Calculations on the gas-phase formation of TaH4Br and HBr from TaH3Br2 and H2 by protonolysis with collision-limit rate theory on CCSD(T)//ωB97X-D3(BJ) (remark: the same calculation in ωB97M-V missed its lab check on rates; no saddle was found, and the real rate may be far lower) yield a log10 of the upper-bound bimolecular rate constant in cm³/(molecule·s) at 100 °C (high-pressure limit) of -36.7, a log10 of the upper-bound bimolecular rate constant in cm³/(molecule·s) at 200 °C (high-pressure limit) of -30.6, a log10 of the upper-bound bimolecular rate constant in cm³/(molecule·s) at 300 °C (high-pressure limit) of -26.6 and a log10 of the upper-bound bimolecular rate constant in cm³/(molecule·s) at 400 °C (high-pressure limit) of -23.8.
With LDA, we obtain for perovskite SrZrO3 with 1 Y for Zr and 1 F for O in 8 formula units (lowest arrangement found, stress-free, space group P1, pseudocubic axes a ≤ b ≤ c) (remark: not checked against measurements; includes local shifts around the defects) an avg. Zr polar shift ∥ a of 0.015 angstrom, a b component of the average Zr polar displacement of 0.002 angstrom and a mean Zr polar displacement along the c axis of 0.006 angstrom.
With HSE06 + one-dimensional multiphonon theory, we obtain for the Ge-N pair (Ge_{Si}–N_{Si}) in diamond cubic silicon (N↑ − N↓ equivalent to 0 μB at q = +1 and 1 μB at q = 0) (remark: the carrier changes its orbital on the way; such values missed their lab check badly, and real capture can be far faster) a direct nonradiative multiphonon hole capture cross section at room temperature, initial charge state 0 of 5.5e-15 cm², a direct nonradiative multiphonon hole capture cross section at T = 150 K, initial charge state 0 of 4.6e-15 cm², a direct nonradiative multiphonon hole capture cross section at T = 450 K, initial charge state 0 of 6e-15 cm², a hole trapping coefficient at room temperature via direct multiphonon emission, trap charge state 0 prior to capture of 8.6e-08 cm³/s and an apparent activation energy Eσ for hole capture at charge 0, from the cross-section near 300 K of 0.01 eV.
With LDA, we obtain for a bilayer of GaSe-type Ga2SSe (Se-Ga-Ga-S from the bottom) on SnS2 midway between AbC AbbA and AbC BccB stacking (registry given bottom first, anions in caps, strained to a shared lattice constant a) (remark: not checked against measurements) an energy relative to AbC AbbA stacking of 17.17 meV per unit cell, an interlayer spacing d (between the facing atomic planes) of 3.102 angstrom and an electrostatic potential jump from the vacuum below to the vacuum above of -120.5 mV.
With r²SCAN, we obtain for wurtzite AlN with As on 2.08% of the anion sites (stress-free, Al48N47As cell) an ε11^S (static, ⊥ c) of 7.98 and an ε33^S (static) of 9.54.
With HSE06, we obtain for interstitial Ga near the interface of amorphous HfO2 on amorphous InGaZn4O7 (5.0 Å into the amorphous HfO2 from interface 1, bonded to 6 O at charge +3, Fermi level at the VBM of amorphous InGaZn4O7, against α-Ga) (remark: one site in one model; a hybrid's energy for a metal is a doubtful reference; not checked against measurements) an E_f (q = +3) of -8.01 eV.
Calculations on the gas-phase abstraction by atomic Cl from Ni(tmeda)Cl2, giving Ni(CH3N(CH2)CH2CH2N(CH3)CH3)Cl2 and HCl (tmeda: tetramethylethylenediamine) with transition-state theory with Eckart tunneling on r2SCAN-D4//ωB97X-D3(BJ) (remark: not checked against measurements; spin-contaminated; part of the path wasn't followed, so the barrier may be higher; a lower saddle may exist) yield a log10(k∞/cm³ molecule⁻¹ s⁻¹) at 100 °C of -15.1, a log10(k∞/cm³ molecule⁻¹ s⁻¹) at 200 °C of -14.7, a log10(k∞/cm³ molecule⁻¹ s⁻¹) at 300 °C of -14.3 and a log10(k∞/cm³ molecule⁻¹ s⁻¹) at 400 °C of -14.1.
With harmonic transition-state theory on optB88-vdW//rev-vdW-DF2, we obtain for loss of one Br atom from adsorbed SiHBr2 to the surface, forming SiHBr* and Br*, on Si-terminated Mo5Si3(110) (remark: the same calculation in rev-vdW-DF2 missed its lab check on barriers) a log₁₀ of the forward rate constant kf (s⁻¹) at 200 °C of 4.3, a log₁₀ of the forward rate constant kf (s⁻¹) at 300 °C of 5.8, a log₁₀ of the forward rate constant kf (s⁻¹) at 400 °C of 6.8 and a 300 °C reverse rate constant per site at unit coverages, log10(k/s⁻¹) of 2.0.